Computed values

Task: estimate the r2SCAN+D4 result for La$_{3}$LuO$_{6}$ in Cm, monoclinic (remark: doubtful: the cell and its end members may not have kept one structure).
Answer: excess enthalpy over a mechanical mixture of P$\bar{3}$m1 Lu$_{2}$O$_{3}$ and P$\bar{3}$m1 La$_{2}$O$_{3}$ 33.43 meV per atom